DFT results

At the diffusion Monte Carlo on cohesion (with LDA's fixed nodes) level, CaB4O6F2 (P-1) shows a cohesive energy by diffusion Monte Carlo of 6.42 eV per atom. According to diffusion Monte Carlo on cohesion (with LDA's fixed nodes), Ca2Si5N8 (Cc, monoclinic) has a cohesive energy by diffusion Monte Carlo of 5.81 eV per atom. According to diffusion Monte Carlo on cohesion (with LDA's fixed nodes), Cs2KMg2F7 (I4/mmm, tetragonal) has a cohesive energy by diffusion Monte Carlo of 4.43 eV per atom. At the diffusion Monte Carlo on cohesion (with LDA's fixed nodes) level, fluorite-type SrCl2 shows a cohesive energy by diffusion Monte Carlo of 4.34 eV per atom. As measured, SrCl2 (Fm-3m) has a cohesive energy of 295.2 kcal/mol. According to diffusion Monte Carlo on cohesion (with LDA's fixed nodes), Sb3AsS6 (Pmc21, orthorhombic) has a cohesive energy by diffusion Monte Carlo of 3.03 eV per atom. At the diffusion Monte Carlo on cohesion (with LDA's fixed nodes) level, Rb2AsS3 (P21/c, monoclinic) shows a cohesive energy by diffusion Monte Carlo of 3.082 eV per atom. According to diffusion Monte Carlo on cohesion (with LDA's fixed nodes), RbScO2 (P63/mmc) has a cohesive energy by diffusion Monte Carlo of 5.53 eV per atom. At the diffusion Monte Carlo on cohesion (with LDA's fixed nodes) level, diaspore (AlO(OH)) (Pnma, orthorhombic) shows a cohesive energy by diffusion Monte Carlo of 5.43 eV per atom.